Calculated properties

Q: What does ωB97M-V//ωB97X-D3(BJ) give for the gas-phase dissociative ionization e⁻ + [AlF3]2 → AlF3⁺ + AlF3 + 2 e⁻ (remark: not checked against measurements; unsure, as CCSD(T) disagrees)?
A: The thermochemical threshold energy at 0 K is 16.24 eV.

Q: What does PBEsol (partly with r²SCAN force constants) + T-matrix and Boltzmann transport give for Si on Sn's site in rutile SnO2 (P42/mnm) (neutral, 1e20 defects/cm³) (remark: the same calculation in r2SCAN missed its lab check)?
A: The mean phonon-defect scattering rate from the mass change alone (1.5 THz) is 0.49 ns⁻¹, the mean phonon-defect scattering rate from the mass change alone (2 THz) is 1.6 ns⁻¹, the mean phonon-defect scattering rate from the mass change alone (3 THz) is 10 ns⁻¹, the mean phonon-defect scattering rate from the mass change alone (4 THz) is 35 ns⁻¹, the mean phonon-defect scattering rate from the mass change alone (6 THz) is 47 ns⁻¹ and the mean phonon-defect scattering rate from the mass change alone (8 THz) is 64 ns⁻¹.

Q: What does PBEsol in Quantum ESPRESSO on r²SCAN+rVV10 geometries give for a free-standing (110) film of 8 cation layers cut from polar orthorhombic (Pca21) Hf0.5Zr0.5O2 (polar axis c, Hf and Zr in alternate planes, in-plane lattice relaxed, with areas as cut, bare) (remark: not checked against measurements)?
A: The surface energy (mean of both faces) is 1.58 J/m2.

Q: What does r²SCAN give for wurtzite AlN with Sc on 41.7% of the cation sites, with the dopants filling whole columns along c (stress-free, Al28Sc20N48 cell, uniform polarization reversal through the layered hexagonal structure)?
A: The spontaneous polarization (half the charge switched along c) is 101.9 μC/cm².

Task: estimate the r²SCAN+rVV10 result for the band of the bend of SiH bonded to three Si (4 modes per cell) at the reacting site before the step O-H* + MoO2Cl2 → O-MoO2Cl* + HCl on OH/H-terminated Si(100)-(2×1) (one of each per dimer, all OH on the same side of the dimer row) (simulation cell of 1.2 nm²).
Answer: harmonic wavenumber of the band's lowest mode 599 cm-1 and harmonic wavenumber of the band's highest mode 625 cm-1

Task: estimate the r²SCAN result for a free-standing 1.16 nm thick (100) film of iridium (Fm-3m, No. 225) (6 layers of atoms, upper face decorated with ordered fluorine adatoms (6.7 nm⁻²), J ∥ [001], T = 300 K) (remark: not checked against measurements).
Answer: ballistic conductance per width (Fermi level shifted by -0.2 eV) 21.1 G₀/nm, ballistic conductance per width (Fermi level shifted by -0.1 eV) 19.7 G₀/nm, ballistic conductance per width (Fermi level shifted by +0.1 eV) 19.3 G₀/nm and ballistic conductance per width (Fermi level shifted by +0.2 eV) 18.1 G₀/nm

Task: estimate the DD-PBE0 on HSE06 geometries result for Ge on N's site in β-Si3N4 (P63/m) (charge -2, spin 1/2, on the N site with 3 Si at a mean 1.74 Å, about Cs symmetry, nucleus: N with 3 Si at 1.72 to 1.76 Å, 3.09 Å from the atom with the most spin) (remark: this charge is never the stable one).
Answer: isotropic ¹⁴N hyperfine coupling a 29.0 MHz, axial ¹⁴N hyperfine coupling b (A∥ = a + 2b) 1.77 MHz, quadrupole coupling eQVzz/h of ¹⁴N -2.30 MHz and net spin on the atom (in its Voronoi cell) 0.058 electrons

Task: estimate the r²SCAN result for La_{Pb} in PZT 50/50 (R3m, No. 160) (Wyckoff 3a site, 9-fold coordinated by O, mean neighbour distance 2.77 Å).
Answer: distance from the La atom to its nearest neighbour, O (charge +1) 2.51 Å and displacement of the La atom from the lattice site (charge +1) 0.09 Å

Task: estimate the HSE06 on r²SCAN geometries result for the P63mc phase of GaN incorporating 1.2×10²¹ Se atoms per cm³ in place of 2.78% of its N atoms (periodic neutral impurities, r2SCAN lattice of the undoped host, spin-orbit coupling neglected) (remark: not checked against measurements).
Answer: shift of the valence band edge on doping (aligned at the host's cores) 0.003 eV, spectral weight kept by the valence band edge 95 %, share of the valence band edge on Se 5.1 %, shift of the conduction band edge on doping (aligned at the host's cores) -0.137 eV, spectral weight kept by the conduction band edge 96 % and share of the conduction band edge on Se 0.8 %

Q: What does r²SCAN-D4//ωB97X-D3(BJ) give for the gas-phase dissociative ionization e⁻ + GaMe(hfac) → GaMe⁺ + hfac + 2 e⁻ (hfac: hexafluoroacetylacetonato) (remark: not checked against measurements)?
A: The thermochemical threshold energy at 0 K is 11.23 eV.

Q: What does ωB97X-D3(BJ) give for the BBr3 + Si2H6 → BHBr2 + SiH3SiH2Br TS (ligand exchange, gas phase) (along the singlet reaction coordinate)?
A: The magnitude of the imaginary frequency is 187 cm-1, the B-Si distance (additional bond between the two reactants) is 2.53 Å, the B-Si Mayer bond order (additional bond between the two reactants) is 0.17 and the total Hirshfeld charge on the first reactant's atoms is -0.14 e.

Q: What does PBEsol (partly with r²SCAN force constants) + T-matrix and Boltzmann transport give for Mo on Si's site in 4H-SiC (P63mc) (4H polytype, quasi-cubic (k) Si site, neutral, 2 unpaired electrons, 1e20 defects/cm³) (remark: the same calculation in r2SCAN missed its lab check; leaves out scattering by the defect's spin or reorientation; from a small supercell, whose images affect the defect strongly)?
A: The mean phonon-defect scattering rate from the mass change alone (2 THz) is 0.59 ns⁻¹, the mean phonon-defect scattering rate from the mass change alone (3 THz) is 4.2 ns⁻¹, the mean phonon-defect scattering rate from the mass change alone (4 THz) is 25 ns⁻¹, the mean phonon-defect scattering rate from the mass change alone (6 THz) is 300 ns⁻¹, the mean phonon-defect scattering rate from the mass change alone (8 THz) is 75 ns⁻¹ and the mean phonon-defect scattering rate from the mass change alone (12 THz) is 59 ns⁻¹.